DFT-PBEsol run on rutile TiO2 (P42/mnm), (001) surface, 7.4 Å film finished: surface energy = 1.8 J/m² [lab value: TiO2 (rutile, P42/mnm): mean surface energy 2.2 J/m² (surface enthalpy)]
DFT-r2SCAN run on Mn3Rh2Pt (P-3m1), (10-10) surface, 3.7 Å film finished: density of states within about 0.2 eV of the Fermi level = 0.628 states/eV per atom, spin polarisation near the Fermi level = 19.08 %, largest spin moment on one atom = 4.345 μB
DFT-HSE06 run on orthorhombic hafnium zirconium nickel silicide Hf2ZrNi4Si4 (Immm) finished: volume = 14 Å³ per atom
TASK run on Mg3V2O8 (R-3m), (0001) surface, 9.1 Å film finished: electron affinity = 5.2 eV
vdW-DF3-opt2 run on Mg3Ru (I4/mmm) finished: density of states within about 0.4 eV of the Fermi level = 0.567 states/eV per atom
MGGAC run on orthorhombic scandium silver hafnium sulfide ScAgHfS4 (Imma) finished: hole mass (harmonic mean over directions) = 0.464 m_e
r2SCAN+rVV10 run on Hf2CoNi6 (C2/m), (001) surface, 5.9 Å film finished: density of states within about 0.2 eV of the Fermi level = 0.996 states/eV per atom, spin polarisation near the Fermi level = -48.01 %, largest spin moment on one atom = 1.513 μB
DFT-PBEsol run on monoclinic hafnium iridium silicide Hf2IrSi2 (C2/m), point defect Zn_Si, 1/12 substitution finished: substitution energy = 1.2 eV
DFT-r2SCAN run on tetragonal strontium magnesium iridium germanide Sr2MgIr4Ge3 (P-4m2), neutral point defect V_Ge (5-fold site), 30-atom supercell finished: density of states within about 0.4 eV of the Fermi level = 0.378 states/eV per atom
DFT-PBEsol run on monoclinic Pu-Pt compound PuPt5 (Cm), point defect Fe_Pt (site 3 of 3), 1/30 substitution finished: density of states within about 0.4 eV of the Fermi level = 1.688 states/eV per atom, spin polarisation near the Fermi level = -0.21 %, net spin moment of the cell = 3.258 μB, largest spin moment on one atom = 4.424 μB
DFT-r2SCAN run on orthorhombic Co-Cu-Al compound Co3Cu2Al8 (110) (Cmmm), 6.5 Å thick layer finished: mean distance to the nearest neighbour = 2.379 Å, distance between the film's outermost nuclei = 4.885 Å, shortest distance between two atoms = 2.305 Å
PBEsol+SOC run on rhombohedral Ir-Co-Pt compound IrCo2Pt (R-3m) finished: density of states within about 0.2 eV of the Fermi level = 1.420 states/eV per atom, largest spin moment on one atom = 1.750 μB, largest orbital moment on one atom, in size = 0.105 μB
DFT-HSE06 run on orthorhombic tantalum nickel phosphide TaNiP (010) (Pnma), 7.1 Å thick layer finished: density of states within about 0.2 eV of the Fermi level = 0.414 states/eV per atom
DFT-r2SCAN run on MgGa2Te4 (I-42m) finished: formation energy = -0.6 eV per atom
DFT-r2SCAN run on Heusler MnCo2Ge, point defect Al_Mn, 1/8 substitution finished: substitution energy = 0.1 eV
DFT (LDA) run on trigonal Cu-In compound Cu3In2 (0001) (P-3m1), 10.8 Å thick layer (remark: doubtful) finished: density of states within about 0.2 eV of the Fermi level = 0.447 states/eV per atom